Calculated properties

| Formula | Space group | System | Theory | Remark | Result |
|---|---|---|---|---|---|
| Sc6AlFeO2 | Fm-3m | - | r2SCAN meta-GGA | - | density of states within about 0.4 eV of the Fermi energy 0.679 states/eV per atom; spin polarization around the Fermi energy -27.19 %; largest single-site spin moment (m_max) 3.046 μ_B |
| Pt3Se8 | R-3 | - | LAK | - | density of states within about 0.4 eV of the Fermi energy 0.446 states/eV per atom |
| InBiO2 | C2/m | - | r2SCAN meta-GGA | - | density of states within about 0.4 eV of the Fermi energy 0.137 states/eV per atom; maximum phonon frequency at Γ (simulation cell) 529.6 cm-1 |
| Mg2Zn4TeSSe4 | C2/m | - | DFT-LDA | - | density of states within about 0.4 eV of the Fermi energy 0.286 states/eV per atom |
| Y6NiPdAg4 | C2/m | - | WC | - | density of states within about 0.4 eV of the Fermi energy 0.733 states/eV per atom |
| SrZn2Si2N | Fmmm | - | DFT-LDA | - | density of states within about 0.4 eV of the Fermi energy 0.210 states/eV per atom |
| HfGe | Fm-3m | - | r2SCAN meta-GGA | - | density of states within about 0.4 eV of the Fermi energy 0.228 states/eV per atom; Voigt–Reuss–Hill shear modulus 56.70 GPa; aggregate Young's modulus Y (VRH) 147.7 GPa; C11 279.9 GPa; C12 46.47 GPa; C44 33.36 GPa |
| Ti3Zn2CuGa6 | C2/m | - | r2SCAN meta-GGA | - | density of states within about 0.4 eV of the Fermi energy 0.305 states/eV per atom; maximum phonon frequency at Γ (simulation cell) 295.6 cm-1; ΔH_mix relative to TiZnGa2 (P4/mmm) and TiCuGa2 (P4/mmm) -10.01 meV atom⁻¹ |
| Ta2Ru3VN6 | P-6m2 | on the lattice of Ta2Nb3VN6 | r2SCAN meta-GGA | - | density of states within about 0.4 eV of the Fermi energy 0.755 states/eV per atom |
| Ru5Co | P4/mmm | - | DFT (PBEsol) | - | density of states within about 0.4 eV of the Fermi energy 1.181 states/eV per atom; maximum phonon frequency at Γ (simulation cell) 250.2 cm-1 |
| CGe12Si3 | P3m1 | - | r2SCAN meta-GGA | - | density of states within about 0.4 eV of the Fermi energy 0.053 states/eV per atom |
| Ni2Cu | P-3m1 | - | HSE06 hybrid DFT | - | density of states within about 0.4 eV of the Fermi energy 0.504 states/eV per atom; spin polarization around the Fermi energy -51.41 %; largest single-site spin moment (m_max) 0.919 μ_B |
| Lu2Mn3NiGe4 | C222 | - | r2SCAN meta-GGA | - | density of states within about 0.4 eV of the Fermi energy 0.587 states/eV per atom; spin polarization around the Fermi energy -27.38 %; largest single-site spin moment (m_max) 3.578 μ_B |
| IrGaO4 | Cmmm | - | PBEsol+SOC | - | density of states within about 0.4 eV of the Fermi energy 0.438 states/eV per atom |
| CaPtIn2 | Cmcm | - | r²SCAN+SOC | - | density of states within about 0.4 eV of the Fermi energy 0.379 states/eV per atom |
| TiRu6P4 | P-6m2 | - | HSE06 hybrid DFT | - | density of states within about 0.4 eV of the Fermi energy 0.271 states/eV per atom |
| NbS2 | C2/m | - | r²SCAN+D3(BJ) | - | density of states within about 0.4 eV of the Fermi energy 0.518 states/eV per atom; maximum phonon frequency at Γ (simulation cell) 402.7 cm-1 |
| SiPt | Pm-3m | - | r2SCAN meta-GGA | - | density of states within about 0.4 eV of the Fermi energy 0.331 states/eV per atom |
| HfSn4Se9Te | P3m1 | on the lattice of HfPt4Se9Te | optB88-vdW | - | density of states within about 0.4 eV of the Fermi energy 0.176 states/eV per atom |
| Cd3HgSn4S4 | Cm | +2% uniaxial deformation along [001] | DFT (PBEsol) | - | density of states within about 0.4 eV of the Fermi energy 0.236 states/eV per atom; strain energy 1.092 meV atom⁻¹; applied uniaxial stress (σ > 0 for tension) 0.658 GPa |
| ZrTe3 | P2_1/m | - | HISS | - | density of states within about 0.4 eV of the Fermi energy 0.181 states/eV per atom |
| TiSn3Se8 | P2/m | +3.6% uniaxial deformation along [100] | DFT-LDA | - | density of states within about 0.4 eV of the Fermi energy 0.308 states/eV per atom |
| Co2ZnPb | Immm | - | DFT (PBEsol) | - | density of states within about 0.4 eV of the Fermi energy 0.775 states/eV per atom; spin polarization around the Fermi energy 0.37 %; maximum phonon frequency at Γ (simulation cell) 216.1 cm-1; largest single-site spin moment (m_max) 0.352 μ_B |
| LaHf2Zn3In6 | C2/m | - | r²SCAN+D3(BJ)-ATM+SOC | - | density of states within about 0.4 eV of the Fermi energy 0.323 states/eV per atom |
| Ti2VCu | P4_2/mmc | - | r2SCAN meta-GGA | - | density of states within about 0.4 eV of the Fermi energy 0.993 states/eV per atom |
| In4PAsSb2 | Cm | - | PBEsol+D3(BJ) | - | density of states within about 0.4 eV of the Fermi energy 0.074 states/eV per atom |
| Ir3Se8 | R-3 | - | DFT (PBEsol) | - | density of states within about 0.4 eV of the Fermi energy 0.357 states/eV per atom; Voigt–Reuss–Hill shear modulus 63.79 GPa; aggregate Young's modulus Y (VRH) 155.9 GPa; C11 173.1 GPa; C12 51.94 GPa; C13 59.85 GPa |
| Al4N2AsSb | Pmm2 | - | HSE06 hybrid DFT | - | density of states within about 0.4 eV of the Fermi energy 0.156 states/eV per atom |
| MnP2 | P6/mmm | - | MN15-L | not the ground state | density of states within about 0.4 eV of the Fermi energy 0.469 states/eV per atom; largest single-site spin moment (m_max) 4.496 μ_B |
| Ga3Al4P6Sb | R3m | - | DFT (PBEsol) | - | density of states within about 0.4 eV of the Fermi energy 0.067 states/eV per atom; Voigt–Reuss–Hill shear modulus 41.40 GPa; aggregate Young's modulus Y (VRH) 105.7 GPa; C11 139.4 GPa; C12 50.67 GPa; C13 43.28 GPa |
| L11 PdAg | R-3m | - | HISS | - | density of states within about 0.4 eV of the Fermi energy 0.290 states/eV per atom |
| AuSnSb | P2_13 | - | r²SCAN+rVV10 | doubtful | density of states within about 0.4 eV of the Fermi energy 0.379 states/eV per atom |